DFT (r2SCAN) predicts that Fr2CuF6 (I4/mmm) has a formation enthalpy of -2.18 eV/atom. r²SCAN+U predicts that CaYPuO6 (P-31c) has a formation enthalpy of -3.00 eV/atom. DFT (r2SCAN) gives Eu6Mg7H26 (C2/m) a formation enthalpy of -0.46 eV/atom. DFT (r2SCAN) predicts that Mn<sub>13</sub>Si<sub>3</sub> (P4mm) has a formation enthalpy of -0.15 eV/atom. r²SCAN+rVV10 gives indium(II) selenide (I4/mcm) a formation enthalpy of -0.56 eV/atom. In the lab, InSe (phase not stated) shows a formation enthalpy of -28 kcal/mol (298 K). DFT (r2SCAN) predicts that MgMnHfSe4 (Imma) has a formation enthalpy of -1.30 eV/atom. r²SCAN+rVV10 gives ReBr2Cl2 (C2/m) a formation enthalpy of -0.65 eV/atom. DFT (r2SCAN) predicts that tetragonal TiRh has a formation enthalpy of -0.79 eV/atom. In experiments on TiRh (phase not stated), the formation enthalpy is -143 kJ/mol, or -0.741 eV/atom (calorimetry at 1400 K, high-temperature mixing calorimetry). DFT (r2SCAN) gives MnPd<sub>6</sub>Te (P4/mmm) a formation enthalpy of -0.28 eV/atom. r²SCAN+U predicts that KScPuCl<sub>6</sub> (P-31c) has a formation enthalpy of -2.36 eV/atom. r²SCAN+rVV10 predicts that CsRuS<sub>2</sub> (C2/m) has a formation enthalpy of -0.83 eV/atom. DFT (r2SCAN) predicts that CaCoZn<sub>2</sub>Ga (P4/mmm) has a formation enthalpy of -0.17 eV/atom. DFT (r2SCAN) predicts that Sc<sub>2</sub>GaS<sub>4</sub> (Fd-3m) has a formation enthalpy of -1.73 eV/atom. r²SCAN+rVV10 gives BaSrTeS (R3m) a formation enthalpy of -2.23 eV/atom. DFT (r2SCAN) gives Mg<sub>3</sub>Pd<sub>12</sub>In (P4/mmm) a formation enthalpy of -0.46 eV/atom. r²SCAN+U predicts that Zn<sub>2</sub>MnSiO<sub>6</sub> (P2<sub>1</sub>) has a formation enthalpy of -2.12 eV/atom. DFT (r2SCAN) gives Zr<sub>5</sub>Ge<sub>3</sub>B (P6<sub>3</sub>/mcm) a formation enthalpy of -0.90 eV/atom. DFT (r2SCAN) gives SrPd<sub>3</sub>P (P4mm) a formation enthalpy of -0.84 eV/atom. DFT (r2SCAN) gives Ba<sub>4</sub>Zn<sub>4</sub>N (I4/mmm) a formation enthalpy of -0.27 eV/atom. DFT (r2SCAN) gives SrGaSn (P3m1) a formation enthalpy of -0.60 eV/atom. r²SCAN+rVV10 predicts that FrAmTe4 (P4/nbm) has a formation enthalpy of -0.99 eV/atom. DFT (r2SCAN) gives Ca<sub>2</sub>Cu<sub>4</sub>Ga<sub>3</sub> (Cmce) a formation enthalpy of -0.26 eV/atom. r²SCAN+rVV10 gives C<sub>25</sub>H<sub>27</sub>N<sub>3</sub>O<sub>4</sub> (P1) a formation enthalpy of -0.13 eV/atom. DFT (r2SCAN) gives Zr<sub>2</sub>Mn<sub>4</sub>Al<sub>3</sub>C<sub>3</sub> (C2/c) a formation enthalpy of -0.45 eV/atom. DFT (r2SCAN) predicts that Ca<sub>2</sub>Pt<sub>2</sub>In<sub>3</sub>Ga (Cm) has a formation enthalpy of -0.82 eV/atom. DFT (r2SCAN) predicts that TiAgAl2 (P4/mmm) has a formation enthalpy of -0.26 eV/atom. DFT (r2SCAN) predicts that CaReO3 (Imm2) has a formation enthalpy of -2.27 eV/atom. DFT (r2SCAN) predicts that Ti<sub>5</sub>CuGa<sub>3</sub> (P6<sub>3</sub>/mcm) has a formation enthalpy of -0.41 eV/atom. DFT (r2SCAN) gives CuGe<sub>2</sub>SiAs<sub>4</sub> (Fmm2) a formation enthalpy of -0.01 eV/atom. r²SCAN+rVV10 predicts that RbCuHfSe<sub>3</sub> (P2<sub>1</sub>/m) has a formation enthalpy of -1.29 eV/atom. r²SCAN+rVV10 gives C16H28Mg3N2O24 (P-1) a formation enthalpy of -1.03 eV/atom. DFT (r2SCAN) predicts that SrTiTeO6 (P-31c) has a formation enthalpy of -2.46 eV/atom.